Simulation summary

crystal & space group & case & functional & remark & ε(0) \\
\hline
ScPb$_2$NbO$_6$ & Amm2 & - & PBEsol & - & 48.3 \\
MgSc2SnO6 & R3 & at 12 GPa & r2SCAN & - & 12.2 \\
ScAl$_5$N$_6$ & P$\bar{4}$m2 & - & PBEsol & - & 9.4 \\
LaCoH6 & R-3m & -1.5% biaxial strain in the (0001) plane & PBEsol & - & 26.7 \\
NaYOsH$_6$ & F$\bar{4}$3m & - & r2SCAN & - & 11.3 \\
LiAgIn$_2$Se$_3$Te & P1 & - & PBEsol & doubtful & 11.3 \\
LiCu$_2$VSeS$_3$ & Cm & - & PBEsol & doubtful & 6.7 \\
Cu$_3$NbS$_3$Se & R3m & - & PBEsol & - & 7.4 \\
Li2RbPSe2S2 & Fmm2 & - & PBEsol & - & 7.9 \\
Rb$_4$SeTe & R$\bar{3}$m & - & PBEsol & - & 6.2 \\
Li$_7$TaO$_6$ & R3 & +2.4% uniaxial deformation along [0001], cell otherwise fixed & r2SCAN & - & 13.5 \\
K$_2$TlPO$_4$ & Imm2 & - & r2SCAN & - & 18.1 \\
monoclinic H$_2$CdO$_2$ & - & - & r2SCAN+D3(BJ)-ATM & - & 7.5 \\
MgCd5Se6 & R3 & - & PBEsol & doubtful & 10.1 \\
Cs$_2$NaInH$_6$ & Fm$\bar{3}$m & P = 1.5 GPa & PBEsol+D3(BJ)-ATM & - & 9.3 \\
MgZn$_3$SeS$_2$Te & Amm2 & - & PBEsol & doubtful & 9.5 \\
Ag3TaSSe3 & R3m & - & PBEsol & - & 5.9 \\
KTl$_2$Br$_3$ & Immm & - & PBEsol & - & 13.3 \\
Ba$_2$AlTaO$_6$ & Fm$\bar{3}$m & - & PBEsol & - & 22.9 \\
Li$_2$Ta$_2$SeS$_3$ & P3m1 & +1.5% uniaxial deformation along [1$\bar{1}$00], cell otherwise fixed & PBEsol & - & 14.9 \\
Mg$_2$Cd$_3$Te$_5$ & I$\bar{4}$m2 & uniaxial strain ∥ [100]: +0.8% & PBEsol & doubtful & 10.0 \\
CaO2 & C2/c & - & r2SCAN+D4 & - & 8.8 \\
SrMg$_2$TeO$_6$ & R$\bar{3}$ & P = 5 GPa & r2SCAN & - & 10.7 \\
Ti3Pt3PbSi2 & Imm2 & - & PBEsol & doubtful & 25.2 \\